DFT results

## monoclinic Cu<sub>2</sub>LaSn<sub>2</sub> [C2/m]
DFT-r2SCAN results
electronic density of states N(E<sub>F</sub>) with SO coupling: 0.28 per eV per atom

## Hf2Ir [I4/mcm]
DFT-r2SCAN results
reflectivity at 450 nm: 51 %
reflectivity at 550 nm: 49 %
reflectivity at 633 nm: 54 %
reflectivity at 650 nm: 54 %

## tetragonal Ga<sub>4</sub>Ge<sub>3</sub>PtSr<sub>2</sub> [P-4m2]
DFT-r2SCAN results
number of electrons in occupied 4s states per Ge atom: 1.4
band center ε_4s − E<sub>F</sub> of occupied Ge states: -8.78 eV
number of electrons in occupied 4p states per Ge atom: 3.0
band center ε_4p − E<sub>F</sub> of occupied Ge states: -3.63 eV

## monoclinic BeEuGd<sub>2</sub>O<sub>5</sub> [P2<sub>1</sub>/c]
DFT-r2SCAN results
net spin moment: 0.78 Bohr magnetons per atom

## ZrNbMo2 [P4/mmm]
DFT-r2SCAN results
number of electrons in occupied 4d states per Zr atom: 3.0
band center ε_4d − E<sub>F</sub> of occupied Zr states: -1.65 eV
number of electrons in occupied 4d states per Nb atom: 4.2
band center ε_4d − E<sub>F</sub> of occupied Nb states: -2.00 eV
number of electrons in occupied 4d states per Mo atom: 5.3
band center ε_4d − E<sub>F</sub> of occupied Mo states: -1.69 eV

## monoclinic Br<sub>4</sub>FeRb [P2<sub>1</sub>/m]
r²SCAN+U+rVV10 results
energy above the hull (EAH): 24 meV/atom
volumetric mass density: 3.45 g/cm^3

## Ca3SnN [Pm-3m]
DFT-r2SCAN results
net spin moment: 0.09 Bohr magnetons per atom

## chalcopyrite AgAlSe2 [I-42d]
DFT-r2SCAN results
shear modulus G: 17.6 GPa
Young's modulus (Y): 48.1 GPa
ν: 0.36
volumetric mass density: 4.94 g/cm^3
bulk modulus B: 58.9 GPa
universal elastic anisotropy (A<sub>U</sub>): 0.64
expt.: density = 5.07 g/cm³ (chalcopyrite, X-ray)

## orthorhombic InPt<sub>2</sub>Zr [Pmmn]
DFT-r2SCAN results
Pt–In nearest-neighbor distance: 2.83 Å
Pt–Zr nearest-neighbor distance: 2.86 Å

## Sr3Cu2Ga7 [R-3m]
DFT-r2SCAN results
mean Bader charge on strontium atoms: 1.27 e
mean Bader charge on copper atoms: -0.36 e
mean Bader charge on gallium atoms: -0.44 e

## monoclinic CsPuRhS<sub>3</sub> [P2<sub>1</sub>/m]
r²SCAN+rVV10 results
mean atomic volume: 27.6 A^3/atom

## orthorhombic AlSn<sub>3</sub>Y<sub>4</sub> [Pmm2]
DFT-r2SCAN results
electronic DOS at the Fermi energy: 0.57 per eV per atom